Simulation summary

the Wannier-Mott model (on r2SCAN's masses and permittivity) predicts that tetragonal BiOBr [P4/nmm] (remark: by the Wannier-Mott model) has a computed binding energy of the exciton associated with the optical gap of 0.11 eV.